Crystal, Symmetry, System, Functional, Remark, Result, experimental value
ordered SnTe0.25S0.75, "Pm, monoclinic", -, "AMSET without the carriers' screening of phonons (r2SCAN's bands fitted to HSE06's, with spin-orbit coupling)", -, "AMSET electron drift mobility at T = 600 K 29 cm2/V·s; AMSET-calculated power factor (PF) at 600 K, maximised over electron concentration 25.1 μW/(cm K²); n-type Seebeck coefficient S (10¹⁹ cm⁻³, 600 K, AMSET) -388 uV/K; peak n-type ZT at 600 K with an assumed lattice thermal conductivity 0.69; AMSET electron mobility along the second-best axis at 600 K 21 cm2/V·s; intrinsic electron–polar-phonon scattering rate at 600 K 102.5 per ps", -
Sc5O2(2 2 -1) surface, "C2/c, monoclinic", -, r2SCAN, -, E_surf 1.20 J/m^2, -
LaPd3H6, "R3, rhombohedral", -, vdW-DF-cx, -, formation energy from the elements -0.32 eV per atom, -
Y4Ni2GaGe4(2 0 -1) surface, "C2/m, monoclinic", spin-paired calculation, r2SCAN, -, E_surf 1.28 J/m^2, -
Sr2LaCu4O8, Cmmm, (021) surface, r2SCAN, -, E_surf 0.83 J/m^2, -
CsNb4O6, P4/mmm, -, "r2SCAN, for the best-conducting or the mean polarisation", above a zero of ε1 at 0.86 eV that is too damped to count, first plasmon energy E_p (best-conducting or mean polarisation) 11.92 eV, -
YGe2, "Cmmm, orthorhombic", -, r2SCAN, -, "principal plasma energy ratio ħω_p,mid/ħω_p,max 0.91; α_sol (flat surface) 39 %; T_vis (daylight, 10 nm thick film) 23.1 %; negative of the ratio of the real to the imaginary part of the permittivity at 555 nm 0.18; reflectance at 555 nm 56 %; ΔR between polarizations at 555 nm 3 points", -
YSc2O4, "Pm, monoclinic", -, r2SCAN, -, magnetization M 0.02 μB per atom, -
Ti2Si, "I4/mcm, tetragonal", -, r2SCAN, -, r²SCAN fraction of the positive part of CTE(300 K) compensated by modes with γ_i < 0 0.00 %; fully quasi-harmonic mean linear thermal expansivity at T = 300 K computed with r2SCAN 7.8 10⁻⁶/K; thermal expansion mismatch (r2SCAN mean α_L at 300 K vs. 21 × 10⁻⁶/K) 13.5 10⁻⁶/K, -
BaMgTe2(1 0 2) surface, "Pnma, orthorhombic", -, r2SCAN+rVV10, -, E_surf 0.58 J/m^2, -
gallium(II) sulfide, "R3m, rhombohedral", -, r2SCAN, -, formation energy from the elements -0.78 eV per atom, "GaS (hexagonal, P63/mmc): formation enthalpy -209.2 kJ/mol (298 K)"
Nb13In3, Fm-3, (211) surface, r2SCAN, -, work function φ 3.98 eV, -